ZnSiCS, film with its surfaces parallel to the (11-20) planes, about 8 Å thick (on the ordered crystal's own axes)
functional: vdW-DF
electron affinity: 3.8 eV